Calculated properties

The (311) surface plane of L12 Pt3Ag [Pm-3m, cubic] (3.6 Å thin film) was studied in r2SCAN, where its vacuum work function equals 5.1 eV. Within HSE03, the (100) surface plane of La4In2O [I4/mmm, tetragonal] (7.3 Å thin film) is found to have a vacuum work function of 2.7 eV. Within r2SCAN, the (11-20) surface plane of AuInSn2 [R3m, rhombohedral] (8.7 Å thin film) is found to have a vacuum work function of 4.2 eV. Within PBEsol, the (11-20) surface of MnFe4Co [P3m1] (7.3 Å film) (remark: doubtful) is found to have a vacuum work function of 4.2 eV. The (11-20) surface plane of LaYNi4Sn2 [P-6m2, hexagonal] (4.3 Å thin film) was studied in r2SCAN, where its vacuum work function equals 3.2 eV. Within LDA, a (110) surface slab of MnFe2PdNi2 (thickness ≈ 7 Å, indices referred to the ordered cell) is found to have a vacuum work function of 4.6 eV. Within HSE06, a (11-20) surface slab of BaAuSn (~12 Å thick, outermost Sn replaced by Si) is found to have a vacuum work function of 3.2 eV. Within HSE06, a (010) surface slab of Sc3Sb2Te (~12 Å thick ({110} of the parent cubic lattice), outermost Sb replaced by As) is found to have a vacuum work function of 3.7 eV. Within PBEsol, a (100) surface slab of Zr3Ta2C5 (thickness ≈ 14 Å, indexed as {211} in the underlying cubic cell) is found to have a vacuum work function of 4.6 eV. A (110) surface slab of GdHg (thickness t ≈ 13 Å) was studied in HSE06, where its vacuum work function equals 3.5 eV. Within BEEF-vdW, the (110) surface plane of ZrRuFeSn [F-43m, cubic] (11.1 Å thin film) is found to have a vacuum work function of 4.3 eV. Within HSE06, a Te substitutional on Se (TeSe) in a sheet of TaSe2 (1/24 substitution) is found to have a vacuum work function of 5.5 eV.